DFT results

When Al(CH3)2Cl adsorbed on Al-terminated θ-CuAl2(001) precovered with 6.8 CH3 per nm² (1.46 nm² cell) is calculated with RPBE//rev-vdW-DF2 (remark: the same calculation in rev-vdW-DF2 missed its lab check on clean surfaces; the surface itself rearranges), the adsorption energy (negative values indicate binding) is 0.16 eV. When a free pair of neutral hydrogen and lithium atoms (lowest-energy electronic solution found, vs. two non-interacting atoms) is calculated with scalar-relativistic r2SCAN (remark: not checked against measurements), the interatomic potential at 0.05 Å is 691.8 eV, the interatomic potential at 0.07 Å is 451.5 eV, the interatomic potential at 0.1 Å is 277.1 eV, the interatomic potential at 0.125 Å is 199.6 eV, the interatomic potential at 0.15 Å is 150.7 eV and the interatomic potential at 0.2 Å is 94.61 eV. We ran r2SCAN+rVV10 on rescaled r2SCAN geometries on one F atom captured by the Al monovacancy in rhodium aluminide (Pm3̄m) (F coordinated by 8 Rh and 6 Al, vacancy formation energy included, F from HF releasing H₂, removed Al referenced to elemental Al) (remark: not checked against measurements) and found that its solution energy E_sol excluding zero-point energy is 4.18 eV and its E_sol incl. r2SCAN ZPE is 4.09 eV. We ran LAK on r2SCAN geometries on an In atom (bonded to 6 O; 3.58 Å from the defect) at an O vacancy (charge 0; the missing O was bonded to 2 In, 1 Ga and 1 Zn; nearest metals Ga at 1.7 Å, Zn at 1.7 Å, In at 2.5 Å, In at 3.0 Å and Ga at 3.5 Å) in amorphous oxide with a metal composition of In:Ga:Zn = 5:1:3 (remark: such values missed their lab check, which had only other elements; a learned potential made the glass) and found that its C_Q (e²qQ/h) of ¹¹⁵In is -277 MHz.